DFT results

According to DFT (LDA), the (111) surface of fluorite-type CoSi2 [Fm-3m] (15.5 Å film) (remark: doubtful: it includes the strain energy of another functional's geometry) has a surface energy per unit area of 1.74 J/m2.

According to PET-OMat-S (machine-learned potential), the (100) surface of NbMoAs4 [C2/m] (12.6 Å film) has a surface energy per unit area of 0.14 J/m2.

At the DFT-PBEsol level, a MnP-type iridium monosilicide(001) slab (thickness t = 12.5 Å) shows a surface energy per unit area of 2.49 J/m2.

According to MACE-MPA-0 (machine-learned potential), the (110) surface of Ta3MoCo2 [Fmm2] (4.3 Å film) has a surface energy per unit area of 2.49 J/m2.